Simulation summary

Compound & Symmetry & Case & Method & Remark & log10 of the vacancy-to-host-atom ratio at which half of the carbon is trapped at 100 °C & log10 of the vacancy-to-host-atom ratio at which half of the carbon is trapped at 400 °C & log10 of the vacancy-to-host-atom ratio at which half of the carbon is trapped at 800 °C \\
\hline
trimolybdenum silicide & #223 & V_Mo–C complex & RPBE on rescaled r²SCAN geometries & not checked against measurements & -29.5 & -16.7 & -10.8 \\
wolfram & #223 & bound vacancy–carbon pair, lowest-energy W site & r²SCAN & not checked against measurements & -24.6 & -13.6 & -8.5 \\
ruthenium oxide & #136 & V_O–C complex & RPBE on rescaled r²SCAN geometries & not checked against measurements; run without spin, though r2SCAN would give the crystal moments & -37.4 & -20.9 & -13.2 \\